At the RPBE//rev-vdW-DF2 level, the reaction Ru(CH2CHCHCH2)(PhEt)* → Ru(PhEt)* + CH2CHCHCH2* on Ru(0001) (PhEt: ethylbenzene) (remark: DFT didn't follow the whole path) shows an activation barrier from the adsorbed reactant of 0.87 eV and an energy of the transition state relative to the gas-phase reactant of 0.46 eV.
At the optB88-vdW//rev-vdW-DF2 level, the reaction Mo(CH3)* → Mo* + CH3* on Mo(110) (remark: the same calculation in rev-vdW-DF2 missed its lab check) shows an activation barrier from the adsorbed reactant of 0.04 eV.